{"compound": "GaAl4PSb4", "space_group": "R3m", "system": "(11-20) surface, 4.3 Å film", "method": "PBEsol", "mean distance to the closest neighbouring atom [Å]": 2.525, "separation of the film's two opposite outermost atomic planes [Å]": 2.889, "minimum distance between any two atoms [Å]": 2.303}
{"compound": "Na2BiSbO6", "space_group": "R3", "system": "Cd_Na (site 2 of 2), 1 in 8", "method": "MS2", "remark": "doubtful: it includes the strain energy of another functional's geometry", "substitution energy [eV]": 1.51}